DFT results

Ag2Cr2PS6 (space group C2/m) by DFT (r2SCAN) -> minimum phosphorus–sulfur bond distance d_min 2.33 angstrom, minimum chromium–sulfur bond distance d_min 2.38 angstrom, minimum silver–sulfur bond distance d_min 2.39 angstrom
monoclinic Cd2Cs2F7 (space group C2/m) by DFT (r2SCAN) -> minimum cadmium–fluorine bond distance d_min 2.07 angstrom, minimum cesium–fluorine bond distance d_min 2.96 angstrom
monoclinic Li2K3F7 (space group P2/m) by DFT (r2SCAN) -> minimum lithium–fluorine bond distance d_min 1.83 angstrom, nearest-neighbour spacing d(F–F) 1.96 angstrom, minimum potassium–fluorine bond distance d_min 2.62 angstrom
Sc3AsP (space group Pmmn) by DFT (r2SCAN) -> minimum scandium–phosphorus bond distance d_min 2.59 angstrom, minimum scandium–arsenic bond distance d_min 2.71 angstrom
rhombohedral Re2RhBa4O12 (space group R3m) by DFT (r2SCAN) -> minimum rhenium–oxygen bond distance d_min 1.82 angstrom, minimum rhodium–oxygen bond distance d_min 2.01 angstrom, minimum barium–oxygen bond distance d_min 2.82 angstrom
orthorhombic Ru2LiO4 (space group Pnma) by DFT (r2SCAN) -> minimum ruthenium–oxygen bond distance d_min 1.93 angstrom, minimum lithium–oxygen bond distance d_min 2.04 angstrom
tetragonal Pa5LiSe8 (space group I-4) by DFT (r2SCAN) -> minimum lithium–selenium bond distance d_min 2.78 angstrom, minimum protactinium–selenium bond distance d_min 2.89 angstrom
tetragonal Rh2Ni (space group P4/nmm) by DFT (r2SCAN) -> nearest-neighbour spacing d(Ni–Ni) 2.47 angstrom, minimum nickel–rhodium bond distance d_min 2.57 angstrom, nearest-neighbour spacing d(Rh–Rh) 2.66 angstrom
monoclinic BiNi2SrSb (space group P21/m) by DFT (r2SCAN) -> minimum nickel–antimony bond distance d_min 2.53 angstrom, minimum nickel–bismuth bond distance d_min 2.68 angstrom, minimum strontium–nickel bond distance d_min 3.21 angstrom
Na4Rh3IrSe8 (space group R-3m) by DFT (r2SCAN) -> minimum iridium–selenium bond distance d_min 2.52 angstrom, minimum rhodium–selenium bond distance d_min 2.52 angstrom, minimum sodium–selenium bond distance d_min 2.98 angstrom
monoclinic BaAs2F8 (space group C2/m) by r2SCAN+rVV10 -> minimum arsenic–fluorine bond distance d_min 1.77 angstrom, minimum barium–fluorine bond distance d_min 2.88 angstrom
triclinic Cu2TlBr8 (space group P-1) by r2SCAN+rVV10 -> minimum copper–bromine bond distance d_min 2.37 angstrom, minimum thallium–bromine bond distance d_min 2.75 angstrom
orthorhombic GaCu2CaSi (space group Imm2) by DFT (r2SCAN) -> minimum copper–silicon bond distance d_min 2.32 angstrom, minimum copper–gallium bond distance d_min 2.45 angstrom, minimum calcium–copper bond distance d_min 3.07 angstrom
trigonal Sn2AuPd2 (space group P-3m1) by DFT (r2SCAN) -> minimum palladium–tin bond distance d_min 2.72 angstrom, minimum palladium–gold bond distance d_min 2.81 angstrom
tetragonal InMg4La15 (space group P4/mmm) by DFT (r2SCAN) -> minimum lanthanum–indium bond distance d_min 3.58 angstrom, nearest-neighbour spacing d(La–La) 3.58 angstrom, minimum lanthanum–magnesium bond distance d_min 3.62 angstrom
Dy12Mn5C15 (space group P-62m) by DFT (r2SCAN) -> nearest-neighbour spacing d(C–C) 1.34 angstrom, minimum manganese–carbon bond distance d_min 1.77 angstrom, minimum dysprosium–carbon bond distance d_min 2.35 angstrom
rhombohedral CsFeC2O6 (space group R-3) by r2SCAN+U -> minimum carbon–oxygen bond distance d_min 1.28 angstrom, minimum iron–oxygen bond distance d_min 2.02 angstrom, minimum cesium–oxygen bond distance d_min 3.04 angstrom
cubic InV4Nb (space group F-43m) by DFT (r2SCAN) -> nearest-neighbour spacing d(V–V) 2.47 angstrom, minimum niobium–vanadium bond distance d_min 2.97 angstrom, minimum vanadium–indium bond distance d_min 2.98 angstrom
rhombohedral Bi2SrLi4 (space group R-3m) by DFT (r2SCAN) -> minimum lithium–bismuth bond distance d_min 2.79 angstrom, minimum lithium–strontium bond distance d_min 3.52 angstrom
monoclinic Rh2Ni6Mn (space group C2/m) by DFT (r2SCAN) -> nearest-neighbour spacing d(Ni–Ni) 2.46 angstrom, minimum nickel–rhodium bond distance d_min 2.51 angstrom, minimum manganese–rhodium bond distance d_min 2.56 angstrom
Mg2InIrO6 (space group R3) by DFT (r2SCAN) -> minimum iridium–oxygen bond distance d_min 1.97 angstrom, minimum magnesium–oxygen bond distance d_min 2.01 angstrom, minimum indium–oxygen bond distance d_min 2.10 angstrom
SrReO4Cl (space group C2/m) by DFT (r2SCAN) -> minimum rhenium–oxygen bond distance d_min 1.72 angstrom, minimum strontium–oxygen bond distance d_min 2.54 angstrom, minimum strontium–chlorine bond distance d_min 2.84 angstrom
orthorhombic NiSBr (space group Pmmn) by r2SCAN+rVV10 -> minimum nickel–sulfur bond distance d_min 2.24 angstrom, minimum nickel–bromine bond distance d_min 2.39 angstrom
monoclinic C5H8CuO5 (space group P21/c) by r2SCAN+rVV10 -> minimum hydrogen–oxygen bond distance d_min 0.98 angstrom, minimum hydrogen–carbon bond distance d_min 1.09 angstrom, minimum carbon–oxygen bond distance d_min 1.25 angstrom, nearest-neighbour spacing d(C–C) 1.52 angstrom, minimum copper–oxygen bond distance d_min 1.93 angstrom